DFT results

We ran r2SCAN on Sr2Pt5Cu5 in Pmmm and found that its nearest neighbours (Cu–Cu) is 2.50 Å, its nearest neighbours (Pt–Cu) is 2.56 Å and its nearest neighbours (Sr–Cu) is 3.03 Å. When Y4MgSe5 in I4/m is calculated with r2SCAN, the nearest neighbours (Mg–Se) is 2.71 Å and the nearest neighbours (Y–Se) is 2.85 Å. When Mg3MoN4 in C2/m, no. 12 is calculated with HSE06, the theoretical least direct gap is 3.22 eV and the theoretical band gap with spin-orbit coupling is 2.71 eV. When As2LaTi in R-3m, no. 166 is calculated with r2SCAN, the unscreened plasma energy of free electrons is 2.46 eV, the least unscreened plasma energy over polarisations is 2.36 eV, the lowest plasmon is 15.97 eV, the sunlight absorbed by an opaque piece is 55 %, the daylight through a 10 nm film is 29 % and the width of hyperbolic range is 0.00 eV. We ran r2SCAN on AgBa2CuF2Te2 in P-4m2, no. 115 and found that its electron density of states mass is 0.42 m_e, its effective density of conduction states at 300 K is 6.9e+18 per cm³, its distance to the next conduction band is 0.41 eV, its hole mass is 0.77 m_e, its hole density of states mass is 2.8 m_e and its effective density of valence states at 300 K is 1.2e+20 per cm³. We ran r2SCAN on BaCe2ZnS5 in I4/mcm and found that its bulk modulus is 62 GPa. We ran r2SCAN on Ir2LiTa in Fm-3m, no. 225 and found that its reflectance (450 nm) is 37 %, its reflectance (550 nm) is 51 %, its reflectance (633 nm) is 63 % and its reflectance (650 nm) is 64 %. We ran r2SCAN on Ni3Ir3Ga2 in Pmmm (remark: metallic, and in good metals electrons carry most of the heat) and found that its bulk over shear modulus is 3.16, its longitudinal sound speed is 4.85 km/s, its transverse sound speed is 2.29 km/s, its mean sound speed is 2.58 km/s, its Debye temperature is 328 K and its minimum lattice thermal conductivity is 0.96 W/(m K). When delafossite AgCoO2 in R-3m, no. 166 is calculated with r²SCAN+U shifted to the HSE06 gap, the refractive index at 589 nm (across c) is 2.91 and the refractive index at 589 nm (along c) is 2.76. We ran HSE06 on Rb2Nb6VCl18 in R-3 and found that its sizes of the largest moments within atomic spheres (V) is 2.56 μB. We ran r2SCAN on GaIr4MgSc2 in P4/mmm, no. 123 (remark: metallic, and in good metals electrons carry most of the heat) and found that its electronic thermal conductivity by Wiedemann Franz at 300 K is 120 W/(m K), its bulk over shear modulus is 2.13, its longitudinal sound speed is 4.88 km/s, its transverse sound speed is 2.63 km/s, its mean sound speed is 2.93 km/s, its Debye temperature is 351 K and its minimum lattice thermal conductivity is 0.91 W/(m K). We ran r2SCAN on Ca3Pt2Si4 in C2/m, no. 12 and found that its wavelength (dip in reflectance) is 440 nm and its reflectance (dip in reflectance) is 36 %. When Heusler Cu2InSc in Fm-3m, no. 225 is calculated with r2SCAN, the absorption of a small sphere in water (400 to 700 nm) is 18 μm²/μm³ and the absorption of a small sphere in water (700 to 1350 nm) is 6.2 μm²/μm³. We ran r²SCAN+rVV10 shifted to the HSE06 gap on Bi2Sn3Se6 in R-3m and found that its refractive index at 589 nm (across c) is 5.29 and its refractive index at 589 nm (along c) is 6.09. We ran r2SCAN on Ca4N2Sn3Sr3 in Cmmm, no. 65 and found that its plasma frequency is 1.93 eV, its rms Fermi velocity is 4.83 ×10⁵ m/s, its resistivity times mean free path is 66.6 ×10⁻¹⁶ Ω m², its lowest plasma frequency is 0.53 eV, its highest plasma frequency is 2.56 eV and its resistivity times mean free path along best axis is 38.6 ×10⁻¹⁶ Ω m². When Cl6Cs2EuSn in Fm-3m, no. 225 is calculated with r²SCAN+rVV10, the electron effective mass is 0.60 electron masses.